First-principles data

Task: estimate the PBEsol result for the V(Ti)[0] defect (6-fold site) in Ti5Pt3 intermetallic (P-4m2) (32-atom cell).
Answer: density of states within about 0.4 eV of the Fermi level 0.879 states/eV per atom

Q: What does HSE06 give for L21 ZrPd2Sn?
A: The density of states within about 0.4 eV of the Fermi level is 0.318 states/eV per atom.